First-principles data

gas-phase dissociation SnMe2I⁺ → SnMe2⁺ + I
functional: ωB97M-V//ωB97X-D3(BJ)
remark: not checked against measurements
dissociation energy at 0 K: 2.60 eV

gas-phase fragmentation of MgI(NH2)⁺ to I⁺ and neutral Mg(NH2)
functional: ωB97M-V//ωB97X-D3(BJ)
remark: not checked against measurements
dissociation energy at 0 K: 5.02 eV

the gas-phase dissociation InMe(OiPr)⁻ → InMe⁻ + OiPr
functional: ωB97M-V//ωB97X-D3(BJ)
remark: not checked against measurements
dissociation energy at 0 K: 3.57 eV

the gas-phase dissociation HfFCl2⁻ → HfCl2⁻ + F
functional: ωB97M-V//ωB97X-D3(BJ)
remark: not checked against measurements
dissociation energy at 0 K: 6.73 eV